Calculations on Cs2SnBrCl3I2 (Fmm2) with HSE06 yield an a-axis lattice constant of 10.82 Å, a lattice parameter b of 11.38 Å, a cell parameter along the c axis of 11.50 Å, a volumetric mass density of 3.869 g/cc and a mean nearest-neighbour distance of 2.890 Å.
With LAK, we obtain for niobium platinum sulfide (NbPtS4) (P2/m) a near-Fermi-level density of states (DOS, window half-width ≈ 0.2 eV) of 0.599 states/eV per atom.